Calculated properties

compound  symmetry  case  method  remark  result
aqueous-phase scission of the indium–phosphorus bond in In(OH)₂(H₂O)-PH₂ (a molecular model for InP) by HF  -  with 6 extra explicit water molecules and 1 M etchant, route where the new group first attaches to the metal  ωB97M-V/SMD//B3LYP-D4  this method missed its lab check; includes the metal's uptake of water; the metal may hold too few waters  electronic energy of the reactant complex relative to the separated reactants -117.3 kJ/mol; electronic energy of the first transition state relative to the separated reactants (H transfer) -33.9 kJ/mol; electronic energy of the first intermediate relative to the separated reactants (with the bond whole and no new group other than water on the metal) -84.8 kJ/mol; electronic energy of the second transition state relative to the separated reactants (In-F forms and In-O breaks) -57.8 kJ/mol; electronic energy of the second intermediate relative to the separated reactants (with the bond whole and a new group other than water on the metal) -92.2 kJ/mol; electronic energy of the product complex relative to the separated reactants -88.1 kJ/mol
YAl₃N₄  Cm, No. 8  Be_Al defect, atomically ordered alloy, substitution at the 2a Wyckoff site, 4 neighbouring N atoms, average site–N distance 1.92 Å  DD-RSH-CAM  this charge state isn't settled  distance from the Be atom to its nearest neighbour, N (charge -1) 1.65 Å; displacement of the Be atom from the lattice site (charge -1) 1.09 Å
bare amorphous Al2O3  -  surface Al atom (bonded to 3 O, and to N of the adsorbate; 0.1 Å below the adsorbate-free surface's top heavy atom) beside intact adsorbed SiMe3(NMe2), coverage 0.90 per nm²  HSE06 ΔSCF on r²SCAN+rVV10 geometries  its lab check passed, but had no case like this; one small patch, and a learned potential made the glass; its calibration, in a metal, may not carry over; at best metastable, as a reacted form is lower  core-level Al 2p3/2 binding energy (from the vacuum level of the adsorbate-free surface, calibrated to one measured line) 78.98 eV
gaseous Co(CO)2(NO)  -  name: dicarbonyl(nitrosyl)cobalt  G0W0@ωB97X-D3(BJ)//ωB97X-D3(BJ)  not checked against measurements; spin-contaminated  binding energy of occupied level 1 (counted from the highest, with levels of like energy grouped) 8.1 eV; binding energy of occupied level 2 (counted from the highest, with levels of like energy grouped) 8.3 eV; binding energy of occupied level 3 (counted from the highest, with levels of like energy grouped) 8.5 eV; binding energy of occupied level 4 (counted from the highest, with levels of like energy grouped) 8.8 eV; binding energy of occupied level 5 (counted from the highest, with levels of like energy grouped) 9.1 eV; binding energy of occupied level 6 (counted from the highest, with levels of like energy grouped) 9.3 eV